r2SCAN on r2SCAN+rVV10 geometries gives a surface O atom (bonded to 3 Zn, and to Sn of the adsorbate; 0.2 Å above the adsorbate-free surface's top heavy atom) beside the adsorbed product of the step Sn(NMe2)4 → Sn(NMe2)3* + NMe2* on clean wurtzite ZnO(10-10) (at a coverage of 0.75/nm²) (remark: the product may have lower forms) a ground-state Bader charge of O of -1.28 e and a Bader charge on O in the core-hole state, including the charge of the hole of -0.82 e.
HSE06 gives the (Sn_{Hf} + Cu_{i}) complex in monoclinic hafnium(IV) oxide (lowest-energy configuration for each charge state) (remark: not checked against measurements) a (+/-) defect level above the top of the valence band of 4.13 eV, a pressure coefficient of the energy separation from the VBM up to the (+1/-1) level of 36 meV/GPa and a pressure coefficient of the (+1/-1) transition level relative to the conduction band, as depth below the CBM of -35 meV/GPa.
r2SCAN+rVV10 on rescaled rev-vdW-DF2 geometries gives N at a subsurface interstitial site of Sc-terminated ScSi(010) (axis convention c < a < b, Γ_N = 1.7 nm⁻², preferred site 0–2.15 Å deep) (remark: the same calculation in rev-vdW-DF2 missed its lab check on pure metals) a solution energy of nitrogen with respect to gaseous NH3 less 3/2 H2 (exothermic negative) of 0.44 eV.
r2SCAN+rVV10 gives the (110) surface of rutile SnO2, bare before adsorption, with 9.3 H per square nanometre (surface unit cell of 1.29 nm²) (remark: a rebuilt layer, which a real surface needn't reach; sensitive to the slab's thickness) a modification-induced vacuum level shift, measured against the potential deep inside the slab of -2.44 eV.
PBEsol + harmonic transition-state theory on rescaled r2SCAN geometries and vibrations gives interstitial I (I_{i}) diffusion in OsAl [No. 221] (at the energy minimum I displaces one Al atom and sits on its lattice site) (remark: not checked against measurements; the lowest interstitial has a host atom off its site, which may take a high barrier to reach; the small cell strains the interstitial, raising its energy; the small cell strains the saddle, raising its energy; one saddle of the network is mostly a move of host atoms, with an assumed prefactor; most of the impurity would be trapped at vacancies, so a measured diffusivity would be lower; reaching this path from the most stable site may cost more) a base-10 logarithm of the diffusivity D (m²/s) at 100 °C of -23.9, a base-10 logarithm of the diffusivity D (m²/s) at 400 °C of -16.6, a base-10 logarithm of the diffusivity D (m²/s) at 800 °C of -13.2, a diffusion activation energy Q (from the slope of the Arrhenius plot at 400 °C) of 1.22 eV and a log₁₀ of the diffusivity prefactor in m²/s at 400 °C of -7.5.
transition-state theory with Eckart tunneling on PW6B95-D3(BJ)//ωB97X-D3(BJ) gives the gas-phase ligand exchange Ta((CH3)3CN)(N(CH3)2)3 + BH3 → TaH((CH3)3CN)(N(CH3)2)2 + BH2N(CH3)2 (remark: not checked against measurements; in ωB97M-V at 300 °C it's limited by collisions, so only an upper bound; overstated, as the saddle lies below the reactants) a log10(k_∞/cm³ molecule⁻¹ s⁻¹) at 100 °C of -9.2, a log10(k_∞/cm³ molecule⁻¹ s⁻¹) at 200 °C of -9.2, a log10(k_∞/cm³ molecule⁻¹ s⁻¹) at 300 °C of -9.1 and a log10(k_∞/cm³ molecule⁻¹ s⁻¹) at 400 °C of -9.1.
r2SCAN on rescaled PBEsol geometries gives an isolated 0.68 nm thick (111) slab of Pt (platinum) [No. 225] (3-atomic-layer slab, ordered F adsorption on the top side at a coverage of 7.5 × 10¹⁴ atoms/cm²) (remark: not checked against measurements) an adsorption energy per F atom relative to ½ F2 (negative = bound, no ZPE) of -2.17 eV.
r2SCAN gives interstitial Pd in Cu2O [Pn-3m] a shortest Pd–O separation, defect charge 0 of 2.38 Å and a shortest Pd–Cu separation, defect charge -1 of 2.42 Å.